First-principles data

compound	symmetry	system	method	result
WSi2	I4/mmm	additional atom of niobium, kick-out configuration on an W site	r2SCAN meta-GGA	μ(Nb) 0 Bohr magnetons; relaxation volume 31.2 Å³; minimum Nb-Si distance 2.49 angstrom; minimum Nb-W distance 3.22 angstrom
RhAl	Pm-3m	Nb-on-Rh substitution	optB86b-vdW on r2SCAN geometries	μ(Nb) 0 Bohr magnetons